DFT results

optB88-vdW gives C(111) surface (space group Fd-3m) (10.3-Å-thick slab passivated with hydrogen) an electron affinity of 1.24 eV.
HSE06 predicts that an iodine-on-tellurium substitution (I_Te) (next to 3 Ca, 1 Pb and 2 Sr) in SrCa2PbTe4 (space group P2/m) (1/16 substitution) has a computed maximum gap around the Fermi energy of 2.616 eV and a computed HOMO-LUMO energy gap ΔEHL of 0.000 eV.
HSE06 predicts that a neutral native lanthanum interstitial (La_i) in La6GeBi2Te3 (space group C2/m) (36 atoms per supercell, pure elements as reference) (remark: doubtful: it includes the strain energy of another functional's geometry) has a formation energy of 3.18 eV.
HSEsol gives a barium-on-strontium substitution (Ba_Sr) (site 1 of 2) in LiSr3Ru2O9 (space group P-3) (1/9 substitution) a DOS near EF (about ±0.4 eV) of 0.407 states/eV per atom.
LDA+SOC gives FeIr2Rh (space group Pmm2) (remark: not the ground state) a DOS near EF (about ±0.2 eV) of 1.187 states/eV per atom, a largest local spin magnetic moment μ_spin of 1.903 μ_B and a largest absolute orbital contribution to an atom's magnetic moment of 0.094 μ_B.
r2SCAN gives TiNi3Zn2(10-10) surface (space group P-3m1) (3.5 Å thick) a mean nearest-neighbor separation of 2.299 Å, a separation of the film's two opposite outermost atomic planes of 2.710 Å and a minimum interatomic distance of 2.149 Å.
r2SCAN gives Y3Cu2Al (space group P4/mmm) an average volume per atom of 21.7 Å^3/atom.
PBEsol predicts that ScMnSi(100) surface (space group P4/nmm) (7.5 Å thick) has a net spin moment of 0.68 Bohr magnetons per atom.
PBEsol gives AgCuF3(100) surface (space group Pnma) (11.1 Å thick) a surface energy of 0.30 J/m2.
PET-MAD-S 1.6 (machine-learned potential) predicts that a neutral Pt interstitial in Pt5S4Se6 (space group P-3m1) (60-atom cell, from the pure elements) (remark: doubtful: it includes the strain energy of another functional's geometry) has a formation energy of 1.77 eV.
WC predicts that a gold-on-mercury substitution (Au_Hg) (site 2 of 2) in BeHg3Te4 (space group I-42m) (1/12 substitution) (remark: doubtful: it includes the strain energy of another functional's geometry) has an energy of substitution of 0.59 eV.
MACE-MPA-0 (machine-learned potential) predicts that AlTiSiN(11-20) surface (space group P6_3mc) (5.7 Å thick) (remark: doubtful: the cells may differ in a second way, such as a distortion that only some of them made, so their differences needn't come from the stated change) has a surface energy of 0.97 J/m2.
r2SCAN gives the (0001) surface of Sc4Co2Cu (space group R-3m) (14.1 Å film) a surface energy of 1.12 J/m2.
PBEsol gives a neutral Ir-on-Pt antisite (site 2 of 2) in La8IrPt5 (space group I-4) (28-atom cell) a DOS near EF (about ±0.4 eV) of 0.817 states/eV per atom.
r2SCAN+rVV10 gives As2OS2 (space group P1) an average volume per atom of 20.6 Å^3/atom.
r2SCAN+SOC predicts that HfTa4Nb5(110) surface (space group P4/mmm) (9.3 Å thick) (remark: doubtful) has a DOS near EF (about ±0.2 eV) of 1.380 states/eV per atom.